DFT results

We ran GGA-PBEsol on the (111) surface of HfSi in Cmcm and found that its electron work function is 4.26 eV.
We ran r²SCAN on the (100) facet of Mn$_{2}$Os$_{3}$Si in Immm and found that its electron work function is 4.94 eV.
We ran GGA-PBEsol on the (001) facet of Ti$_{2}$Al$_{3}$ in C2/m and found that its electron work function is 4.50 eV.
When the (110) surface of Sn3Te in P4/mmm is calculated with r²SCAN+rVV10, the electron work function is 4.10 eV.
We ran r²SCAN on the (01-13) facet of Ca$_{3}$Bi$_{2}$Sc$_{3}$S$_{4}$ in P-3m1 and found that its electron work function is 2.84 eV.
When the (111) facet of PtSbAs in Pbca is calculated with r²SCAN+rVV10, the electron work function is 4.86 eV.
We ran r²SCAN on the (131) surface of SrRhGe3 in Cmmm and found that its electron work function is 3.74 eV.
When the (011) facet of HoErOs$_{2}$B$_{4}$ in P2$_{1}$/m is calculated with r²SCAN+rVV10, the electron work function is 2.65 eV.
We ran r²SCAN on the (105) surface of Y2SbO2 in I4/mmm and found that its electron work function is 3.95 eV.
We ran GGA-PBEsol on the (211) facet of khatyrkite (CuAl$_{2}$) and found that its electron work function is 4.23 eV.
We ran r²SCAN on the (11-28) facet of Sc$_{2}$AsP in P6$_{3}$/mmc and found that its electron work function is 4.19 eV.
When the (110) facet of Sc$_{2}$Fe$_{2}$RuAl in C2/m is calculated with r²SCAN, the electron work function is 3.13 eV.